{"formula": "monoclinic HfO₂", "sg": "P2₁/c, No. 14", "case": "F substituting for O neighboring the H interstitial (F_O–Hᵢ), on the O site with 3 Hf neighbours at a mean 2.08 Å, net spin 1 μB at charge +1 and 0 μB at charge 0, in a metastable form at charge 0", "xc": "HISS", "remark": "one charge is never the lowest (negative U); a lower electronic state was found; the host also self-traps holes; such values missed their lab check", "photoluminescence linewidth at 0 K for recombination of a valence-band hole with the defect in charge state 0 [eV]": 0.50}